Calculated properties

We ran r2SCAN+rVV10 on lone sodium adatom on suspended monolayer 1H-MoS2 with one oxygen dopant replacing an S atom of the upper face (remark: not checked against measurements) and found that its activation energy for passing through the sheet from above, starting from the landing site is 7.76 eV and its ΔE‡ for upward passage through the sheet, relative to the landing site on the lower face is 7.36 eV. We ran PBEsol with a finer k-mesh on r2SCAN+rVV10 geometries on a ferroelectric Pca2_1 HfO2(001) film sandwiched between Hf(0001) electrodes under short-circuit conditions (8-cation-plane film, Hf (hcp) strained to match, abrupt contacts, single-domain state, P vs. cubic fluorite) (remark: the same calculation in HSE06 missed its lab check; the electrode is strained by up to 5.6%) and found that its electron injection barrier at the electrode from which the polarization points away is 1.02 eV, its electron injection barrier at the electrode to which the polarization points is 1.45 eV, its p-type SBH (polarization away from the interface) is 3.39 eV and its p-type Schottky barrier with polarisation pointing towards the interface is 2.97 eV. We ran RPBE//rev-vdW-DF2 on the reaction AlHCl* → AlCl* + H* on Al/Sc-terminated Al3Sc(111) (remark: this method puts whole depositions too far uphill) and found that its ΔE_r (each adsorbed species calculated separately) is -0.21 eV. We ran r2SCAN + spin-orbit coupling on cubic Laves phase TaCr2 (at the r2SCAN equilibrium geometry) and found that its Sharvin conductance per unit area through the (001) plane is 0.709 ×10¹⁵ S/m², its Sharvin conductance per unit area through the (110) plane is 0.717 ×10¹⁵ S/m² and its Sharvin conductance per unit area through the (111) plane is 0.711 ×10¹⁵ S/m². When fluorine on the oxygen site in wurtzite zinc oxide (P63mc, No. 186) (charge +1, atom: O with 4 Zn at 1.93 to 1.99 Å, 3.2 Å from the defect) is calculated with r2SCAN ΔSCF (remark: such values missed their lab check), the ΔBE(O 1s) vs. defect-free bulk is 0.54 eV, the initial-state contribution to the O 1s core-level shift relative to the perfect crystal is 0.53 eV and the final-state relaxation contribution to the O 1s BE shift from the perfect-lattice value is 0.01 eV. When the reaction P=O + HF → P(F)-OH of one molecule with one P=O bond in phosphosilicate glass with one P to eight Si (modelled as Si32P4O74) (at one 1.45 Å bond picked as typical, with the attacked P bonded to O at 1.45, O at 1.55, O at 1.55 and O at 1.59 Å, and the double bond's O to 1 P) is calculated with r2SCAN+rVV10 (remark: the glass is a bond-switching model), the ΔE_ZPE (free gas + empty glass → pre-reactive complex) is 0.07 eV, the ZPE of the transition state minus that of the free gas and the empty glass is 0.05 eV and the zero-point vibrational energy correction to the reaction energy (isolated molecule and bare glass as reactants) is 0.13 eV. We ran HSE06 ΔSCF on r2SCAN+rVV10 geometries on a C atom (bonded to H and 2 C; one of 3 alike) of intact adsorbed pyridine on hydroxylated m-HfO2(-111) slab with 2.3 singly coordinated and 2.3 bridge-bonded OH groups per nm² of surface (adsorption density 0.76 nm⁻²) (remark: not checked against measurements) and found that its core-level C 1s binding-energy shift (relative to C bonded to H and 2 C in gaseous pyridine, 1.39 and 1.39 Å from its heavy neighbours) is 0.11 eV. When polar orthorhombic (Pca21) Hf0.5Zr0.5O2 with Al on 12.5% of the cation sites and Ta on 12.5% of the cation sites (stress-free, one quasi-random Hf12Zr12Al4Ta4O64 cell, single domain, axis 1 the long one and 3 along the polarization as counted from fluorite) is calculated with r2SCAN (remark: not checked against measurements; the polar phase is strongly distorted; functionals disagree widely), the substrate-clamped piezoelectric response d33,f along c is -7.85 pm/V. When an In atom (bonded to 5 O at 2.04 to 2.30 Å) in amorphous InGaZnO4 of low density (5.53 g/cm³) (defect-free, quenched sample 1) is calculated with r2SCAN (remark: such values missed their lab check, which had only other elements; a learned potential made the glass), the indium-115 quadrupolar coupling C_Q is -283 MHz and the EFG asymmetry parameter η is 0.87. When an O atom (bonded to 2 In and 1 Zn; 3.71 Å from the defect) at an O vacancy holding one H (charge -1; as H on metal; the missing O was bonded to 3 In and 1 Zn; nearest metals Zn at 1.8 Å, In at 2.2 Å, In at 2.7 Å, In at 2.8 Å and In at 3.4 Å) in amorphous In-Ga-Zn-O (In:Ga:Zn = 2:1:1) is calculated with r2SCAN (remark: not checked against measurements; a learned potential made the glass; it may ionize in a larger cell; metals trap two of the electrons, and in HSE06 such forms are almost never as stable as charge +1; without the cell's charged background, about 0.2 eV higher per unit of positive charge; with the core hole its sign may differ), the initial-state ΔBE(O 1s) vs. the O mean in the defect-free film is -0.02 eV and the initial-state O 1s core-level shift (CLS) from the same atom's binding energy in the pristine structure is 0.24 eV. When layered hexagonal (held flat) Al0.67Sc0.33N with Si on 18.8% of the cation sites and compensating vacancies on 6.25% of the cation sites (stress-free, one quasi-random Al20Sc16Si9N48 cell) is calculated with r2SCAN+rVV10, the CN_eff(N) is 3.8 and the mean bond distance of N to its bonded neighbours is 1.946 Å. We ran r2SCAN+rVV10 on monoclinic P21/c ZrO2 with 3.12% cation-site Mg doping and 1.56% of O sites vacant for charge compensation (-2% biaxial strain relative to the polar phase's (001) plane, lowest-energy orientation for this phase, one Zr31MgO63 SQS cell) and found that its density ρ is 5.886 g/cm³ and its effective frequency of the polar phonons is 368 cm⁻¹. When Pt cluster with 2 atoms on W(110) (lowest-lying isomer found, unreacted with the support) is calculated with r2SCAN+rVV10 (remark: this method missed its lab check), the E_b/n relative to isolated adatoms (positive = attractive) is 0.04 eV, the dissociation energy for loss of one atom as an isolated adatom is 0.07 eV, the per-atom energy with the bulk metal as zero is -0.81 eV and the average energy per atom needed to remove all atoms of the cluster from the surface to vacuum as free atoms is 6.92 eV. We ran B2GP-PLYP-D3(BJ)//ωB97X-D3(BJ) on the gas-phase dissociative ionization e⁻ + BH(OEt) → B(OEt)⁺ + H + 2 e⁻ (remark: not checked against measurements) and found that its thermochemical threshold at 0 K is 11.00 eV. When Cu self-diffusion along the Σ13 (320)[001] symmetric tilt grain boundary in fcc Cu is calculated with PBEsol (remark: the same calculation in r2SCAN missed its lab check), the diffusion activation energy along [001], including any defect formation is 0.73 eV. When a regular Al-O bond near the interface of amorphous Al2O3 on bixbyite In2O3(001) (2.0 Å into the amorphous Al2O3 from interface 2, total charge 0, reaction: Al-O + H2 → Al-H + H-O) is calculated with r2SCAN (remark: one path at one site in one model; may include a change elsewhere in the stack; an end point may not be fully relaxed; the path dips below its start; not checked against measurements), the energy of the reaction-path starting point relative to the neutral site and H2 at infinite separation is 2.12 eV.